First-principles data

Q: What does optB88-vdW//rev-vdW-DF2 give for adsorbed MoO2I2 on Mo(110) with preadsorbed CO at 10.7 per nm² (1.12 nm² cell) (remark: the same calculation in rev-vdW-DF2 missed its lab check on clean surfaces; the layer rearranges into a higher form than its reference, and a lower one may exist)?
A: The adsorption energy (negative values indicate binding) is -1.38 eV.